Computed values

Ca2CdAs2 in Cmc21, No. 36, (001) facet / r2SCAN (remark: may be polar) / surface energy σ 0.8 J/m2